DFT results

1. clean 2×1-reconstructed Si(001) surface, band of the skeletal bend at C bonded to four Si (mixed with the motion of the slab's own bonds; symmetric Si-C stretch of C bonded to four Si; one mode per cell) at the reacting site after the step SiH2Cl2(g) → SiHCl2* + H* (at the two atoms of one dimer (bare Si and bare C)), 2.4 nm² surface cell: GGA-PBEsol (remark: not checked against measurements; the product may have lower forms) IR intensity per cell with the field normal to the surface 0.0 km/mol
2. α-cristobalite SiO2(101) with 4.9 single silanols per nm², band of the symmetric Si-N stretch of N bonded to two C and Si (one mode per cell) at the reacting site after the step O-H* + SiMe2(NMe2)2 → O-SiMe(NMe2)2* + CH4, 1.6 nm² cell: r2SCAN+rVV10 (remark: not checked against measurements; the product may have lower forms; less sure, as it couples to atoms that were held) IR intensity per cell with the field normal to the surface 0.1 km/mol